Q: What does r2SCAN ΔSCF on r2SCAN+rVV10 geometries give for a surface O atom (bonded to H and 2 La; accepting an H bond from O; level with the adsorbate-free surface's top heavy atom) beside the adsorbed product of the step O-H* + O-AlEt2* → (O)2AlEt* + C2H6 (earlier: AlEt3 monomer binds at O-H and loses Et as C2H6) on hydroxylated hexagonal La2O3(0001) surface at a coverage of 10.0 OH nm⁻² (coverage 0.83 per nm²) (remark: its lab check passed, but had no case like this; one of several forms of this termination; the surface is metastable, as it has a lower form; the substrate's O line converged slowly; the product may have lower forms)?
A: The O 1s BE shift from the substrate line (initial-state part only) is 0.70 eV.